{"compound": "Cs₂NaVCl₆", "space_group": "#225", "method": "r²SCAN+U+rVV10", "effective density of valence states at 300 K [per cm³]": 4e+20, "distance to the next valence band of its spin [eV]": 0.04, "distance to the valence top of the other spin [eV]": 0.79}
{"compound": "Nb₄VO₁₂", "space_group": "#1", "method": "r²SCAN+U", "effective density of valence states at 300 K [per cm³]": 8.5e+20, "distance to the next valence band of its spin [eV]": 1.03, "distance to the valence top of the other spin [eV]": 1.10}
{"compound": "BiMnO₃", "space_group": "#62", "method": "r²SCAN+U", "effective density of valence states at 300 K [per cm³]": 1.5e+20, "distance to the next valence band of its spin [eV]": 0.35, "distance to the valence top of the other spin [eV]": 0.73}
{"compound": "AmVSi₂O₇", "space_group": "#5", "method": "r²SCAN+U", "effective density of valence states at 300 K [per cm³]": 3.9e+20, "distance to the next valence band of its spin [eV]": 0.29, "distance to the valence top of the other spin [eV]": 2.34}